compound & space group & system & method & electronic DOS in a window of about ±0.2 eV centered on the Fermi energy [states/eV per atom] \\
\hline
TiNiGe2 & P4/nmm & - & HSE06 & 0.512 \\
AuAg4 & - & (001)-oriented slab, about 10 Å thick ({100} on the underlying cubic axes) & PBEsol & 0.253 \\